1. paraelectric SbSI (Pnma), -1.2% uniaxial strain along [010]: LDA directionally averaged hole effective mass (harmonic mean) 0.456 m0, elastic strain energy 0.710 meV/atom, σ (uniaxial, tension positive) -0.678 GPa
2. ZnGaAl (P4mm, #99): GGA-PBEsol volume 16.9 A^3/atom